Compound  Space group  Functional  Result  measured
TcI2F2  Immm  r²SCAN+rVV10  electron effective mass along a 0.72 m0; electron effective mass along the c axis 4.1 m0; electron effective mass along [010] 13 m0  -
Ca2Cu3AgAs4  P-4m2  r²SCAN  mean imaginary dielectric constant ε₂ due to interband transitions at wavelengths of 800 to 2500 nm 19  -
Al2CoMn  I4/mmm, #139  r²SCAN  number of electrons in occupied 3d states per Mn atom 5.9; occupied Mn 3d band center relative to the Fermi level -2.72 eV; number of electrons in occupied 3d states per Co atom 8.0; occupied Co 3d band center relative to the Fermi level -1.89 eV; number of electrons in occupied 3p states per Al atom 2.4; occupied Al 3p band center relative to the Fermi level -4.11 eV  -
Cu9Mg3Y2  C222, #21  r²SCAN  calculated bandgap 0.00 eV  -
IrRuSc4  P4/mmm, #123  r²SCAN  number of electrons in occupied 3d states per Sc atom 1.8; occupied Sc 3d band center relative to the Fermi level -2.09 eV; number of electrons in occupied 4d states per Ru atom 7.5; occupied Ru 4d band center relative to the Fermi level -2.36 eV; number of electrons in occupied 5d states per Ir atom 8.1; occupied Ir 5d band center relative to the Fermi level -3.48 eV  -
FeMo8  I4/mmm, #139  r²SCAN  DOS at the Fermi level 0.51 per eV per atom  -
Ti6Sb2N  P-3m1, #164  r²SCAN  shortest Ti–N distance 2.07 Å; shortest Ti–Sb distance 2.94 Å  -
orthorhombic ruthenium sesquisilicide  -  HSE  calculated direct band gap 1.09 eV; bandgap calculated with spin–orbit coupling (SOC) 1.08 eV  band gap = 1.08 eV (orthorhombic, resistivity vs temperature), band gap = 1.08 eV (orthorhombic, single crystal, from intrinsic conduction, high-temperature resistivity)